Simulation summary

compound  symmetry  functional  result
orthorhombic Ca$_{3}$Pt$_{5}$Al$_{6}$  Pmmn, no. 59  r2SCAN  mean atoms-in-molecules (AIM) basin volume for Ca 12.8 Å^3; mean atoms-in-molecules (AIM) basin volume for Pt 33.4 Å^3; mean atoms-in-molecules (AIM) basin volume for Al 8.1 Å^3
orthorhombic TaCrSi  Pnma, no. 62  r2SCAN  mean atoms-in-molecules (AIM) basin volume for Ta 15.0 Å^3; mean atoms-in-molecules (AIM) basin volume for Cr 11.3 Å^3; mean atoms-in-molecules (AIM) basin volume for Si 16.9 Å^3
triclinic C$_{36}$H$_{38}$  P$\bar{1}$, no. 2  r²SCAN+rVV10  mean atoms-in-molecules (AIM) basin volume for C 9.4 Å^3; mean atoms-in-molecules (AIM) basin volume for H 6.8 Å^3
Sr4GaAs4  P42/nmc  r²SCAN+rVV10  mean atoms-in-molecules (AIM) basin volume for Sr 20.4 Å^3; mean atoms-in-molecules (AIM) basin volume for Ga 15.2 Å^3; mean atoms-in-molecules (AIM) basin volume for As 40.9 Å^3
CaRh3Sn2  P6/mmm  r2SCAN  mean atoms-in-molecules (AIM) basin volume for Ca 14.9 Å^3; mean atoms-in-molecules (AIM) basin volume for Rh 22.0 Å^3; mean atoms-in-molecules (AIM) basin volume for Sn 18.8 Å^3
monoclinic Sc$_{4}$Ru$_{2}$In$_{5}$  P2/m, no. 10  r2SCAN  mean atoms-in-molecules (AIM) basin volume for Sc 11.9 Å^3; mean atoms-in-molecules (AIM) basin volume for Ru 23.5 Å^3; mean atoms-in-molecules (AIM) basin volume for In 27.6 Å^3
tetragonal CaEu$_{2}$AsCl$_{3}$  P4/mmm, no. 123  r²SCAN+rVV10  mean atoms-in-molecules (AIM) basin volume for Ca 14.6 Å^3; mean atoms-in-molecules (AIM) basin volume for Eu 20.5 Å^3; mean atoms-in-molecules (AIM) basin volume for As 39.7 Å^3; mean atoms-in-molecules (AIM) basin volume for Cl 34.3 Å^3
Sr5P3F  P63/mcm  r²SCAN+rVV10  mean atoms-in-molecules (AIM) basin volume for Sr 19.4 Å^3; mean atoms-in-molecules (AIM) basin volume for P 38.2 Å^3; mean atoms-in-molecules (AIM) basin volume for F 15.8 Å^3
cubic SrEuMgWO$_{6}$  F$\bar{4}$3m, no. 216  r2SCAN  mean atoms-in-molecules (AIM) basin volume for Sr 15.9 Å^3; mean atoms-in-molecules (AIM) basin volume for Eu 17.2 Å^3; mean atoms-in-molecules (AIM) basin volume for Mg 4.3 Å^3; mean atoms-in-molecules (AIM) basin volume for W 8.3 Å^3; mean atoms-in-molecules (AIM) basin volume for O 12.9 Å^3
V4AlGeC2  P-6m2  r2SCAN  mean atoms-in-molecules (AIM) basin volume for V 9.6 Å^3; mean atoms-in-molecules (AIM) basin volume for Al 17.0 Å^3; mean atoms-in-molecules (AIM) basin volume for Ge 17.8 Å^3; mean atoms-in-molecules (AIM) basin volume for C 10.6 Å^3
orthorhombic YMnAl  Imma, no. 74  r2SCAN  mean atoms-in-molecules (AIM) basin volume for Y 17.2 Å^3; mean atoms-in-molecules (AIM) basin volume for Mn 21.3 Å^3; mean atoms-in-molecules (AIM) basin volume for Al 21.9 Å^3
orthorhombic Hf$_{2}$Ga$_{2}$Al  Fdd2, no. 43  r2SCAN  mean atoms-in-molecules (AIM) basin volume for Hf 16.1 Å^3; mean atoms-in-molecules (AIM) basin volume for Ga 20.9 Å^3; mean atoms-in-molecules (AIM) basin volume for Al 13.3 Å^3
cubic GaAl$_{3}$Sb$_{4}$  P$\bar{4}$3m, no. 215  r²SCAN+rVV10  mean atoms-in-molecules (AIM) basin volume for Ga 20.5 Å^3; mean atoms-in-molecules (AIM) basin volume for Al 10.1 Å^3; mean atoms-in-molecules (AIM) basin volume for Sb 45.3 Å^3
orthorhombic Rb$_{2}$MnSe$_{3}$  Cmcm, no. 63  r²SCAN+rVV10  mean atoms-in-molecules (AIM) basin volume for Rb 28.7 Å^3; mean atoms-in-molecules (AIM) basin volume for Mn 11.7 Å^3; mean atoms-in-molecules (AIM) basin volume for Se 37.6 Å^3
tetragonal Ti$_{2}$NiIrCu$_{2}$Ga$_{2}$  P$\bar{4}$m2, no. 115  r2SCAN  mean atoms-in-molecules (AIM) basin volume for Ti 9.5 Å^3; mean atoms-in-molecules (AIM) basin volume for Ni 14.8 Å^3; mean atoms-in-molecules (AIM) basin volume for Ir 21.1 Å^3; mean atoms-in-molecules (AIM) basin volume for Cu 12.9 Å^3; mean atoms-in-molecules (AIM) basin volume for Ga 13.2 Å^3
tetragonal CaCoCuGe$_{2}$  I$\bar{4}$m2, no. 119  r2SCAN  mean atoms-in-molecules (AIM) basin volume for Ca 13.3 Å^3; mean atoms-in-molecules (AIM) basin volume for Co 14.8 Å^3; mean atoms-in-molecules (AIM) basin volume for Cu 14.7 Å^3; mean atoms-in-molecules (AIM) basin volume for Ge 20.8 Å^3
rhombohedral InCr(BO$_{3}$)$_{2}$  R$\bar{3}$, no. 148  r²SCAN+U  mean atoms-in-molecules (AIM) basin volume for In 11.3 Å^3; mean atoms-in-molecules (AIM) basin volume for Cr 7.7 Å^3; mean atoms-in-molecules (AIM) basin volume for B 1.5 Å^3; mean atoms-in-molecules (AIM) basin volume for O 12.3 Å^3
hexagonal Pd$_{6}$Sn$_{2}$S  P$\bar{6}$2m, no. 189  r2SCAN  mean atoms-in-molecules (AIM) basin volume for Pd 16.6 Å^3; mean atoms-in-molecules (AIM) basin volume for Sn 15.9 Å^3; mean atoms-in-molecules (AIM) basin volume for S 14.7 Å^3
monoclinic Ca$_{3}$HfZr$_{2}$As$_{6}$  C2/m, no. 12  r2SCAN  mean atoms-in-molecules (AIM) basin volume for Ca 13.6 Å^3; mean atoms-in-molecules (AIM) basin volume for Hf 14.4 Å^3; mean atoms-in-molecules (AIM) basin volume for Zr 14.4 Å^3; mean atoms-in-molecules (AIM) basin volume for As 31.9 Å^3
rhombohedral La$_{3}$CoIn  R$\bar{3}$c, no. 167  r2SCAN  mean atoms-in-molecules (AIM) basin volume for La 26.8 Å^3; mean atoms-in-molecules (AIM) basin volume for Co 19.5 Å^3; mean atoms-in-molecules (AIM) basin volume for In 48.7 Å^3
Ti6BTe2  P-62m  r2SCAN  mean atoms-in-molecules (AIM) basin volume for Ti 12.5 Å^3; mean atoms-in-molecules (AIM) basin volume for B 16.6 Å^3; mean atoms-in-molecules (AIM) basin volume for Te 28.9 Å^3
monoclinic RaTi(AsO$_{4}$)$_{2}$  C2/m, no. 12  r2SCAN  mean atoms-in-molecules (AIM) basin volume for Ra 29.2 Å^3; mean atoms-in-molecules (AIM) basin volume for Ti 6.8 Å^3; mean atoms-in-molecules (AIM) basin volume for As 7.9 Å^3; mean atoms-in-molecules (AIM) basin volume for O 16.1 Å^3
orthorhombic Na$_{5}$CuO$_{2}$(OH)$_{2}$  Pnma, no. 62  r2SCAN  mean atoms-in-molecules (AIM) basin volume for Na 9.0 Å^3; mean atoms-in-molecules (AIM) basin volume for Cu 23.8 Å^3; mean atoms-in-molecules (AIM) basin volume for O 19.8 Å^3; mean atoms-in-molecules (AIM) basin volume for H 4.0 Å^3
tetragonal Cu$_{4}$Si  I4/m, no. 87  r2SCAN  mean atoms-in-molecules (AIM) basin volume for Cu 11.2 Å^3; mean atoms-in-molecules (AIM) basin volume for Si 13.2 Å^3